DFT results

beryllium telluride (110) covered by zinc by r2SCAN with HSE06 band edges (remark: this method failed a lab check: a barrier's change between two contacts on one III–V crystal; this method failed a lab check: a barrier's change between two nitrides or other such compounds on Si or Ge) => n-type Schottky barrier 1.59 eV, p-type Schottky barrier 0.814 eV
monolayer WSi2N4 on Pd(110) by r2SCAN+rVV10 with HSE06 band edges (remark: this method failed a lab check: a barrier's change between two contacts, against spectra) => n-type Schottky barrier 1.04 eV, p-type Schottky barrier 1.65 eV
NaCl-type terbium arsenide (100) on top of tetragonal BST50 (110) [perovskite (100)] by r2SCAN+rVV10 with HSE06 band edges (remark: this method failed a lab check: a barrier's change between two metals on one substrate; 4f levels left out) => n-type Schottky barrier 0.178 eV, p-type Schottky barrier 3.13 eV
gallium phosphide (100) covered by Er3Si5 by r2SCAN with HSE06 band edges (remark: this method failed a lab check: a barrier's change between two contacts on one III–V crystal; this method failed a lab check: a barrier's change between two nitrides or other such compounds on Si or Ge; 4f levels left out) => n-type Schottky barrier 0.701 eV, p-type Schottky barrier 1.53 eV
D019 trititanium aluminide (0001) on top of tetragonal lanthanum oxyfluoride (001) by r2SCAN+rVV10 with HSE06 band edges (remark: this method failed a lab check: a barrier's change between two metals on one substrate) => n-type Schottky barrier 1.99 eV, p-type Schottky barrier 4.41 eV
D03 LaMg3 (110) on top of orthorhombic yttrium orthoaluminate (001) by r2SCAN+rVV10 with HSE06 band edges (remark: this method failed a lab check: a barrier's change between two metals on one substrate) => n-type Schottky barrier 2.74 eV, p-type Schottky barrier 4.62 eV
P-3m1 ZrTe2(0001) on C2/c BiO2(11-1) by r2SCAN+rVV10 with HSE06 band edges (remark: this method failed a lab check: a barrier's change between two metals on one substrate) => n-type Schottky barrier 0.214 eV, p-type Schottky barrier 2.09 eV
3C-Ag (111) on top of monoclinic LSO (11-1) by r2SCAN+rVV10 with HSE06 band edges (remark: this method failed a lab check: a barrier's change between two metals on one substrate) => n-type Schottky barrier 2.65 eV, p-type Schottky barrier 3.87 eV
hexagonal niobium nitride (10-12) on top of defect chalcopyrite zinc aluminum telluride (100) by r2SCAN+rVV10 with HSE06 band edges (remark: this method failed a lab check: a barrier's change between two metals on one substrate) => n-type Schottky barrier 1.41 eV, p-type Schottky barrier 0.785 eV
tetragonal molybdenum dioxide (101) on top of cubic gallium phosphide (110) by r2SCAN+rVV10 with HSE06 band edges (remark: this method failed a lab check: a barrier's change between two metals on one substrate) => n-type Schottky barrier 1.04 eV, p-type Schottky barrier 1.17 eV
orthorhombic platinum digermanide (110) on top of tetragonal strontium orthotitanate (001) by r2SCAN+rVV10 with HSE06 band edges (remark: this method failed a lab check: a barrier's change between two metals on one substrate) => n-type Schottky barrier 0.237 eV, p-type Schottky barrier 3.30 eV
Cmcm YSi(010) on P-43n Ag3PO4(110) by r2SCAN+rVV10 with HSE06 band edges (remark: this method failed a lab check: a barrier's change between two metals on one substrate) => n-type Schottky barrier 0.369 eV, p-type Schottky barrier 1.40 eV
tetragonal pentatantalum trisilicide (101) on top of cubic rubidium selenide (111) by r2SCAN+rVV10 with HSE06 band edges (remark: this method failed a lab check: a barrier's change between two metals on one substrate) => n-type Schottky barrier 0.174 eV, p-type Schottky barrier 2.46 eV
cobalt (0001)/β-gallia-type gallium oxide (100) by r2SCAN+rVV10 with HSE06 band edges => n-type Schottky barrier 0.617 eV
D03 triiron silicide (111) on top of rhombohedral RbTmS2 (0001) by r2SCAN+rVV10 with HSE06 band edges (remark: this method failed a lab check: a barrier's change between two metals on one substrate; 4f levels left out) => n-type Schottky barrier 2.92 eV, p-type Schottky barrier 0.263 eV
Im-3m V(110) on F-43m ZnTe(110) by r2SCAN+rVV10 with HSE06 band edges (remark: this method failed a lab check: a barrier's change between two metals on one substrate) => n-type Schottky barrier 0.656 eV, p-type Schottky barrier 1.38 eV